* loss of one H atom from adsorbed SiH2F to the surface, forming SiHF* and H*, on Si-terminated WSi2(112) in the tetragonal phase: rev-vdW-DF2 Si-H bond length in the transition state (breaking bond) 1.66 Å, TS imaginary mode frequency with a frozen slab (absolute value) 92 cm⁻¹, Q_ads^TS (Bader, net) -0.21 e, ΔE_ZPE‡ for the forward reaction -0.06 eV
* gas-phase reaction Y(dmamp)3 → Y(dmamp)2 + dmamp, dmamp: 1-dimethylamino-2-methyl-2-propoxo: a collision-limit estimate on ωB97M(2)//PBE0-D3(BJ) (remark: not checked against measurements; the functionals disagree widely) upper-limit estimate of log10(k∞ / s⁻¹) at T = 200 °C -37.5, upper-limit estimate of log10(k∞ / s⁻¹) at T = 300 °C -27.2, upper-limit estimate of log10(k∞ / s⁻¹) at T = 400 °C -19.9